Calculated properties

r2SCAN+rVV10 predicts that a single Pd adatom on a pseudomorphic monolayer Pd film on W(110) (remark: the added element's arrangement is assumed) has a distance to the nearest Pd atom (at its lowest site) of 2.59 Å, a height above the clean surface's outermost atom (at its lowest site) of 1.92 Å, a Bader charge (at its lowest site) of -0.16 e and a magnitude of its Hirshfeld spin moment (at its lowest site) of 0.00 μB.